Calculated properties

r2SCAN gives a neutral Ca vacancy (next to 4 Ca and 12 Pt) in Ca3LaPt8 in P3m1 (36-atom cell) an average DOS within approximately ±0.4 eV of the Fermi level of 0.520 states/eV per atom.

r2SCAN predicts that the neutral Ir vacancy (site 2 of 3) in La<sub>2</sub>Ir<sub>4</sub>SbAs<sub>3</sub> in P-4m2 (supercell of 30 atoms) has an average DOS within approximately ±0.4 eV of the Fermi level of 0.482 states/eV per atom.